DFT results

| formula | space group | system | method | result | experimental value |
|---|---|---|---|---|---|
| RuBO3 | R-3c | - | HSE06 hybrid DFT | computed electronic band gap 2.30 eV | - |
| Ti2Ag2C(0001) | R-3m | - | r2SCAN meta-GGA | vacuum work function 3.54 eV | - |
| Bi4Nb10WTcO36 | P-1 | - | r2SCAN meta-GGA | ρ 6.52 g/cm^3; energy relative to competing phases 20 meV/atom | - |
| FeSbO3 | R-3 | (0001) surface | r2SCAN+U | IP 5.41 eV | - |
| GaCl3 | R-3 | - | r2SCAN+rVV10 | magnetic moment 0.00 Bohr magnetons per atom | - |
| Sr2Zr3O8 | C2/m | - | HSE06 hybrid DFT | computed electronic band gap 5.51 eV | - |
| otavite (cadmium carbonate) | - | - | HSE06 hybrid DFT | computed min. direct gap 5.60 eV; computed E_gap with SO coupling 4.67 eV; ρ 4.93 g/cm^3; energy relative to competing phases -208 meV/atom | density = 5.0265 g/cm³ (otavite, X-ray) |
| K5As4 | P2_1/c | - | DFT (PBEsol) | magnetic moment 0.00 Bohr magnetons per atom | - |